{"formula": "Pd15VSe32", "sg": "P-1, #2", "xc": "r2SCAN", "volume per atom [A^3/atom]": 21}
{"formula": "BiInTe2", "sg": "R-3m, #166", "xc": "r2SCAN+rVV10", "volume per atom [A^3/atom]": 33}
{"formula": "BaCa(O2)2", "sg": "P-1, #2", "xc": "r2SCAN", "volume per atom [A^3/atom]": 15}
{"formula": "LiAlS2", "sg": "I-42d", "xc": "HSE06", "volume per atom [A^3/atom]": 20}